Computed values

* Ta$_{4}$Mo$_{3}$WN$_{4}$ (space group I4mm): r²SCAN-L (remark: doubtful: it includes the strain energy of another functional's geometry) excess enthalpy over a mechanical mixture of P4/nmm TaMoN and P4/nmm TaWN -0.694 meV/atom